According to r2SCAN, Cr2RuN (R3m) has a volume-specific absorption cross-section σ_abs/V of a small sphere in H₂O (400–700 nm) of 9.2 μm²/μm³ and a volume-specific absorption cross-section σ_abs/V of a small sphere in H₂O (700–1350 nm) of 3.1 μm²/μm³. According to r2SCAN, Y2Cu3ZnGa4 (P-4m2) has a closest Cu–Ga contact distance of 2.35 Å, a closest Zn–Ga contact distance of 2.48 Å and a closest Y–Ga contact distance of 3.11 Å.